Calculated properties

Compound & Space group & Method & Average volume per atom [Å^3/atom] \\
\hline
BeZnSn2P2As2 & P1 & PET-OMat-S (machine-learned potential) & 23 \\
Ca₂La₄In₂SO & I4/mmm, No. 139 & MACE-MPA-0 (machine-learned potential) & 28 \\